First-principles data

| formula | space group | system | method | remark | result |
|---|---|---|---|---|---|
| Pb4CdTeSe4 | I4/m | - | DFT (PBEsol) | - | E_f -0.47 eV per atom |
| BaCaTiSe4 | P4/nbm, No. 125 | - | SevenNet-0 (machine-learned potential) | without LO-TO splitting | highest optical phonon frequency at Γ 324 cm^-1 |
| BaAgP | P63/mmc, No. 194 | - | DFT (PBEsol) | - | polycrystalline shear modulus in the Voigt-Reuss-Hill approximation 36.10 GPa; VRH-averaged elastic modulus E 90.01 GPa; single-crystal elastic constant C11 125.6 GPa; single-crystal elastic constant C12 38.41 GPa; single-crystal elastic constant C13 35.01 GPa; single-crystal elastic constant C33 78.66 GPa |
| Sc3In3ZrSe8 | R-3m, No. 166 | - | DFT (PBEsol) | - | single-crystal elastic constant C44 27.24 GPa; Poisson's ratio (Hill) 0.214; longitudinal sound speed in the polycrystalline material 3.797 km s⁻¹; isotropic aggregate VS 2.290 km s⁻¹; elastic-constant Debye temperature TD 256.9 K |
| Mg3CdSe2Te2 | R3m, No. 160 | - | DFT (PBEsol) | - | elastic-constant Debye temperature TD 193.7 K |
| MnFe2 | Cmcm, No. 63 | (100) biaxial strain, ε = +2.4% | DFT (PBEsol) | - | DOS near EF (about ±0.2 eV) 1.249 states/eV per atom; strain energy 22.38 meV per atom; ⟨σ∥⟩ (tension positive) 14.43 GPa |
| Zr2Co3Al | R-3m, No. 166 | - | DFT (PBEsol) | - | atomic volume 13.9 Å3/atom |
| Cs2Be2Br5Cl | Cm | - | EV93 | - | hole effective mass (harmonic mean over directions) 2.058 m0 |